| Compound | Symmetry | Theory | Formation energy [eV per atom] |
|---|---|---|---|
| Cd2TiO4 | Fd-3m | r²SCAN | -2.13 |